{"compound": "Zn2SeS", "space_group": "P3m1", "system": "P3m1 order with 38% unlike pairs", "method": "DFT (PBEsol)", "density [g/cm³]": 4.826, "mean distance to the nearest neighbour [Å]": 2.355, "lattice constant a [Å]": 3.884, "lattice constant c [Å]": 25.47}
{"compound": "1T-SnSe2", "space_group": "P-3m1", "method": "B3PW91", "computed smallest direct gap [eV]": 1.845, "experimental value": "smallest direct gap 1.62 eV (CdI2 type (C6), direct transition, optical absorption)"}